* TiGeO<sub>4</sub> (P2<sub>1</sub>/c): DFT-PBEsol atomic volume 9.9 A^3/atom
* ordered Hf<sub>0.5</sub>Zr<sub>1.5</sub>Pd<sub>3</sub>Ag (I4mm): DFT-r2SCAN atomic volume 17.5 A^3/atom
* La<sub>2</sub>InSbTe<sub>6</sub> (Cm): DFT (LDA) ΔH<sub>f</sub> -0.78 eV/atom
* 2H-WS2 (P63/mmc), -1% biaxial strain in the (0001) plane: GFN1-xTB (tight binding) (remark: doubtful: it relaxed to a cell whose proportions differ from the given one's by over 8%) energy difference ΔE with respect to the unstrained lattice 2.601 meV per atom, ⟨σ<sub>∥</sub>⟩ (tension positive) -2.466 GPa
* YCuIn (C2/m): HSEsol DOS within ~0.2 eV of E<sub>F</sub> 0.422 states/eV per atom
* Cu<sub>2</sub>Pt (Fd-3m): rMS-RPBEl atomic volume 12.5 A^3/atom
* NiInSn (Ima2), on the lattice of AgInSn: DFT (LDA) DOS within ~0.2 eV of E<sub>F</sub> 0.734 states/eV per atom
* Ti<sub>2</sub>HfRh<sub>3</sub> (P4/mmm): DFT-HSE06 ΔH<sub>f</sub> -0.96 eV/atom
* TaGe2 (P4/nmm): mBEEF computed bandgap 0.00 eV [measured: TaGe2 (C40, P6222): band gap 0 eV (a metal, no gap)]
* MgZn<sub>5</sub>Te<sub>6</sub> (P3m1): r2SCANh computed bandgap 2.38 eV
* YZn<sub>3</sub>Al<sub>2</sub> (P6/mmm): PET-OMat-S (machine-learned potential) bulk modulus B 74 GPa
* MgYZnGe2 (P3m1): DFT-PBEsol wavenumber of the lowest-lying optical phonon at the Brillouin zone centre (negative if imaginary) 94.01 1/cm, ρ<sub>ph</sub>(300 K) in the ab plane 18.15 μΩ-cm, phonon-induced electrical resistivity in the c direction at room temperature 17.95 μΩ-cm, electron-phonon coupling constant λ 0.369, electronic MFP λ<sub>e</sub> (T = 300 K) 9.109 nm